Simulation summary

Formula	Symmetry	Case	Theory	Remark	Result
Ni4BPb	P4/mmm	-	WC	-	near-Fermi-level density of states (DOS, window half-width ≈ 0.2 eV) 0.657 states/eV per atom
CoCr2Ir2Ni	Pm, monoclinic	-	vdW-DF2	-	near-Fermi-level density of states (DOS, window half-width ≈ 0.2 eV) 1.154 states/eV per atom
Cu7Al	I4/mmm	-	DFT-PBEsol	-	near-Fermi-level density of states (DOS, window half-width ≈ 0.2 eV) 0.278 states/eV per atom
SrMg2Hg2	I4/mmm	-	rev-vdW-DF2	-	near-Fermi-level density of states (DOS, window half-width ≈ 0.2 eV) 0.539 states/eV per atom
FePt5V2	Cmmm, orthorhombic	-	DFT-PBEsol	doubtful	near-Fermi-level density of states (DOS, window half-width ≈ 0.2 eV) 0.862 states/eV per atom; spin polarisation of the electronic states near the Fermi level -47.89 %; maximum local spin moment 2.673 Bohr magnetons
Cd3Ga2Sr	P6/mmm, hexagonal	on the lattice of SrAg3Ga2	rMS-RPBEl	-	near-Fermi-level density of states (DOS, window half-width ≈ 0.2 eV) 0.281 states/eV per atom
Fe3Ta2V	R-3m, rhombohedral	-	DFT (LDA)	-	near-Fermi-level density of states (DOS, window half-width ≈ 0.2 eV) 1.383 states/eV per atom; maximum local spin moment 0.000 Bohr magnetons
Mg2Pt3Si	R-3m	on the lattice of Mg2Ni3Si	DFT (r2SCAN)	-	near-Fermi-level density of states (DOS, window half-width ≈ 0.2 eV) 0.245 states/eV per atom
Ag3AuLa4	P4/mmm, tetragonal	at 4 GPa	DFT-PBEsol	-	near-Fermi-level density of states (DOS, window half-width ≈ 0.2 eV) 1.056 states/eV per atom
Te	Pm-3m	-	vdW-DF3-opt1	-	near-Fermi-level density of states (DOS, window half-width ≈ 0.2 eV) 0.591 states/eV per atom; mean Fermi speed 15.17 10⁵ m/s
S6SnTaZr	Cm, monoclinic	-0.5% biaxial strain in the (001) plane	r²SCAN+D3(BJ)	-	near-Fermi-level density of states (DOS, window half-width ≈ 0.2 eV) 0.242 states/eV per atom; strain energy 0.343 meV per atom; direction-averaged in-plane stress σip (positive for tension) -0.435 GPa
Ge3Y	Cmcm, orthorhombic	at 8 GPa	r²SCAN-L	-	near-Fermi-level density of states (DOS, window half-width ≈ 0.2 eV) 0.283 states/eV per atom
Ag3RhSr4	R-3m, rhombohedral	-	r²SCAN-L	-	near-Fermi-level density of states (DOS, window half-width ≈ 0.2 eV) 0.549 states/eV per atom
AgHfIr	Cmcm, orthorhombic	on the lattice of HfIrCu	HISS	-	near-Fermi-level density of states (DOS, window half-width ≈ 0.2 eV) 0.316 states/eV per atom
Br4Cs2I2V	I4/mmm, tetragonal	-	DFT (r2SCAN)	doubtful: the cells may be in different spin or electronic states, so their differences needn't come from the stated change	near-Fermi-level density of states (DOS, window half-width ≈ 0.2 eV) 0.655 states/eV per atom
Fe2MnPb3	Cmmm, orthorhombic	-	hybrid DFT (HSE06)	-	near-Fermi-level density of states (DOS, window half-width ≈ 0.2 eV) 0.345 states/eV per atom; spin polarisation of the electronic states near the Fermi level -11.97 %; G_Hill 29.73 GPa; Young's modulus (Voigt–Reuss–Hill average) 75.78 GPa; maximum local spin moment 4.146 Bohr magnetons; VRH Poisson's ratio 0.275
As2LiPdSr2	P-6m2, hexagonal	+1% uniaxial strain along [010]	DFT-PBEsol	-	near-Fermi-level density of states (DOS, window half-width ≈ 0.2 eV) 0.587 states/eV per atom; strain energy 0.721 meV per atom; tension-positive uniaxial stress 0.993 GPa
Nb2Rh	Fmmm	-	hybrid DFT (HSE06)	-	near-Fermi-level density of states (DOS, window half-width ≈ 0.2 eV) 0.798 states/eV per atom; mean Fermi speed 5.146 10⁵ m/s; G_Hill 46.83 GPa; Young's modulus (Voigt–Reuss–Hill average) 131.0 GPa; VRH Poisson's ratio 0.398; longitudinal wave velocity of the polycrystalline aggregate 5.322 km s⁻¹
BaGe2Ni	Cmcm, orthorhombic	on the lattice of BaNiSn2	DFT (LDA)	-	near-Fermi-level density of states (DOS, window half-width ≈ 0.2 eV) 0.736 states/eV per atom
C4NV4W	R-3m, rhombohedral	-	TM	-	near-Fermi-level density of states (DOS, window half-width ≈ 0.2 eV) 0.505 states/eV per atom
RhPdAs	P-62m	-1% uniaxial strain along [0001]	r²SCAN-L	-	near-Fermi-level density of states (DOS, window half-width ≈ 0.2 eV) 0.287 states/eV per atom
Hf2Ti2In	Pmmm	-	DFT-PBEsol	-	near-Fermi-level density of states (DOS, window half-width ≈ 0.2 eV) 1.200 states/eV per atom
Co4MnPt	P2/m, monoclinic	+4.5% uniaxial strain along [100]	DFT-PBEsol	-	near-Fermi-level density of states (DOS, window half-width ≈ 0.2 eV) 0.982 states/eV per atom; spin polarisation of the electronic states near the Fermi level -42.54 %; maximum local spin moment 2.824 Bohr magnetons; tension-positive uniaxial stress 12.62 GPa
In2PbSe2Te2	I-4m2, tetragonal	-	DFT (r2SCAN)	doubtful: the average over energy may be far from the value at the Fermi level itself, and can even change the other way	near-Fermi-level density of states (DOS, window half-width ≈ 0.2 eV) 0.227 states/eV per atom
Ge2Ti	I4/mmm, tetragonal	-	hybrid DFT (HSE06)	-	near-Fermi-level density of states (DOS, window half-width ≈ 0.2 eV) 0.701 states/eV per atom; mean Fermi speed 5.471 10⁵ m/s
Pt6NiBi	P4/mmm	-	AM05	-	near-Fermi-level density of states (DOS, window half-width ≈ 0.2 eV) 1.419 states/eV per atom; spin polarisation of the electronic states near the Fermi level -45.45 %; maximum local spin moment 0.746 Bohr magnetons
Al6CuNiPt2	Amm2, orthorhombic	-	hybrid DFT (HSE06)	-	near-Fermi-level density of states (DOS, window half-width ≈ 0.2 eV) 0.175 states/eV per atom
Ca2Pt2Hg	Immm	on the lattice of Ca2Pt2Zn	HISS+SOC	-	near-Fermi-level density of states (DOS, window half-width ≈ 0.2 eV) 0.321 states/eV per atom
EuIrPb	P4/nmm, tetragonal	at 4 GPa	DFT (r2SCAN)	-	near-Fermi-level density of states (DOS, window half-width ≈ 0.2 eV) 1.504 states/eV per atom; spin polarisation of the electronic states near the Fermi level 63.64 %; maximum local spin moment 6.485 Bohr magnetons
Bi2Ca3MgN2Zn2	Pm, monoclinic	-	DFT-PBEsol	-	near-Fermi-level density of states (DOS, window half-width ≈ 0.2 eV) 0.183 states/eV per atom
CSi3	Pmmn, orthorhombic	-	hybrid DFT (HSE06)	-	near-Fermi-level density of states (DOS, window half-width ≈ 0.2 eV) 0.018 states/eV per atom
Ca2GeSiZn6	Amm2, orthorhombic	-	r²SCAN-L	-	near-Fermi-level density of states (DOS, window half-width ≈ 0.2 eV) 0.265 states/eV per atom